Simulation summary

formula & space group & system & method & remark & result \\
\hline
marcasite-type ruthenium ditelluride & Pnnm, no. 58 & $\mathrm{Se_{Te}}$ center, optimal growth conditions for forming the defect & r2SCAN with HSE06 band edges & - & formation energy with the Fermi level at midgap 0.28 eV \\
Sc3IrO & Cmcm & (001) surface, ending in half a plane of O over Sc & r²SCAN & - & surface energy σ 1.46 J/m^2 \\
CoZn$_{4}$O$_{5}$ & P3m1, no. 156 & (10-10) surface, outermost layer Zn$_{3}$Co$_{2}$O$_{5}$, subsurface Zn$_{5}$O$_{5}$ and, on the other side, outermost layer Zn$_{5}$O$_{5}$, subsurface Zn$_{3}$Co$_{2}$O$_{5}$ & r2SCAN+U & - & avg. surface energy γ$_{s}$ 1.14 J/m^2; energy of occupied surface states above the valence band maximum 0.43 eV; average isotropic surface stress (positive = tensile) -1.3 N/m \\
BaSi$_{7}$N$_{10}$ & Pc, no. 7 & $\mathrm{Mn_{Si}}$ center, position 2a, x/a = 0.42, y/b = 0.03, z/c = 0.34 & r2SCAN with HSE06 band edges & further charges may be stable & unpaired electron count at charge +1 2; unpaired electron count at charge 0 3; unpaired electron count at charge -1 4; unpaired electron count at charge -2 5 \\
ditantalum boride & I4/mcm, no. 140 & (100) surface, outermost layer Ta, subsurface B & r²SCAN & - & outward displacement of the outermost Ta atoms relative to the slab centre -0.16 Å \\
TmRuB2 & Pnma & (101) surface, ending in TmRu over Tm & r²SCAN & - & surface energy σ 2.01 J/m^2 \\
2H-BaNiO3 & P63/mmc & (11-20) surface, ending in O over BaNiO & r2SCAN+U & - & energy of occupied surface states above the valence band maximum 0.66 eV; half the trace of the surface stress tensor (tensile positive) -0.2 N/m \\
Ca2Ge3O8 & C2/m & Ca vacancy & r2SCAN with HSE06 band edges & - & no-phonon line energy for electron trapping by the defect in charge state -1 2.99 eV; lattice reorganization energy λ (e⁻ capture, initial q = -1) 1.27 eV; mean phonon energy E$_{ph}$ for capture of an electron by the -1 charge state 65 meV; Huang–Rhys factor (lower bound) for electron capture in the -1 charge state 19.4; classical electron capture barrier for charge state -1 0.59 eV; PL peak position for radiative electron capture by the -1 charge state 1.72 eV \\
Nb$_{2}$Mg$_{3}$O$_{8}$ & C2/m, no. 12 & (20-1) surface, outermost layer Mg$_{2}$O$_{2}$, subsurface O, from the bulk band edges & HSE & - & CBM depth below vacuum 1.14 eV \\
ZnCd$_{2}$S$_{3}$ & Imm2, no. 44 & (010) surface, outermost layer CdS, subsurface ZnS & r²SCAN & - & outward displacement of the outermost S atoms relative to the slab centre 0.16 Å; outward displacement of the outermost Cd atoms relative to the slab centre -0.47 Å \\
Rh$_{2}$Y$_{5}$O$_{12}$ & C2/m, no. 12 & (001) surface, outermost layer YO$_{2}$, subsurface 2 O & r²SCAN & - & electron work function 5.00 eV \\
Y2Mo3O12 & P-421m & Co on Mo's site, site 4e at 0.21 0.71 0.64 & DD-RSH-CAM & - & (0/+1) CTL above the VBM 0.84 eV; (0/+1) CTL below the CBM 6.21 eV; (-1/0) CTL above the VBM 3.09 eV; (-1/0) CTL below the CBM 3.96 eV; (-2/-1) CTL above the VBM 3.80 eV; (-2/-1) CTL below the CBM 3.25 eV \\
ordered SrSe$_{0.25}$S$_{0.75}$ & C2/m, no. 12 & $\mathrm{V_{S}}$ center, 2d (0, 0.5, 0.5), growth limit minimizing the defect's ΔH$_{f}$ & r2SCAN+rVV10 with HSE06 band edges & further charges may be stable & formation energy with the Fermi level at midgap -0.69 eV \\
bixbyite scandium oxide & - & $\mathrm{V_{Sc}}$-$\mathrm{Mg_{Sc}}$ pair & HSE & - & complex binding energy (neutral pair from neutral constituents, energy released on pairing) 1.00 eV \\
I-copper tungsten sulfide & I-42m, no. 121 & (001) surface, outermost layer 2 S, subsurface Cu$_{2}$W, from the bulk band edges & HSE & - & CBM depth below vacuum 3.97 eV \\
Ca4In2N & I41/amd & (001) surface, ending in Ca over In & r²SCAN & - & electron work function 2.95 eV \\